Formula & Symmetry & System & Theory & Remark & Result \\
\hline
Ge2SbScSe5 & - & two-dimensional (2D) nanosheet, two layers, parallel, Se over Se & LDA & - & computed energy gap 0.00 eV \\
trigonal Ga3AsSb2 & P3m1 & - & PBE+D3 & - & V/N 27.7 Å³/atom \\
CoO2 & - & sheet, two layers, parallel, O over Co & PBE+D3(BJ) & - & work function 7.68 eV \\
tetragonal MnCoNi & I4mm & - & GGA-PBEsol & doubtful & density of states within about 0.4 eV of the Fermi energy 1.464 states/eV per atom \\
monoclinic ordered In0.25Ga0.25Al0.5N & Pm & 1 + 1 superlattice & GGA-PBE & - & effective mass of electrons 0.22 m_0 \\
trigonal ordered Al0.5Ga0.5P & P3m1 & 4 + 4 superlattice & GGA-PBE & - & density 3.158 g/cm³; ⟨dNN⟩ 2.381 Å; a-axis lattice constant 3.884 Å; unit cell dimension c 25.54 Å; average distance from Al to its 4 nearest neighbors 2.382 Å; average distance from Ga to its 4 nearest neighbors 2.385 Å \\
tetragonal MnFeCo2Pt2Ni2 & P4mm & 1 + 1 superlattice & GGA-PBE & - & magnetic moment per atom 1.39 μB/atom \\
orthorhombic CaMgAsBr & Pmm2 & - & GGA-PBEsol & - & effective mass of electrons 0.19 m_0 \\